DFT results

r2SCAN+U+rVV10 gives TlBaCrCl₆ [P-31c, #163] a ΔH_f of -1.80 eV/atom.
r2SCAN gives Ta₅W₆Mo [Immm, #71] a ΔH_f of -0.10 eV/atom.